Simulation summary

ScTa2C3 (C2/m) / r2SCAN meta-GGA / shear modulus 216 GPa / Young's modulus 514 GPa
Mg2Pt5 (Ibam) / r2SCAN meta-GGA / volume 16.3 Å³ per atom
AlCrTi2Ta2O12 (Cmmm) / HSE06 hybrid DFT / density 6.43 g/cm³ / energy above competing phases 25 meV/atom
chalcopyrite CaGeN2(301) slab / r2SCAN meta-GGA / surface energy 1.66 J/m²
Sr2ScV2O9 (P2_1/m) / r2SCAN meta-GGA / volume 13.9 Å³ per atom
Ti3Ga2B4 (P-6m2) / r2SCAN meta-GGA / net moment 0.00 μB per atom
Cu9Sn8Bi3 (R-3m) / r²SCAN+rVV10 / net moment 0.00 μB per atom
HfZr2PS4 (R-3m) / r2SCAN meta-GGA / volume 22.4 Å³ per atom
ordered W0.6Mo0.4O3 (P2_1/m) / r²SCAN+U+rVV10 / net moment 0.00 μB per atom
La2NdCuAl2O9 (P2/c), Va_O⁰ center, O-rich / r2SCAN meta-GGA / defect formation energy 1.37 eV
V2TeO7 (P2_12_12_1) / HSE06 hybrid DFT / calculated band gap 3.61 eV
PtRuP8F24(011) slab (Cmm2) / r²SCAN+rVV10 / surface energy 0.10 J/m²